formula, case, functional, remark, shortest bond length Mg-O [Å], longest bond length Mg-O [Å], bond length Mg-Cl (to the adsorbate) [Å]
clean (100)-oriented MgO surface, "surface Mg atom (bonded to 5 O, and to Cl of the adsorbate; 0.1 Å above the adsorbate-free surface's top heavy atom; one of 3 alike) beside intact adsorbed BCl3, coverage 0.71 per nm²", r2SCAN+rVV10, a bond of the surface opens, 2.02, 2.25, 2.71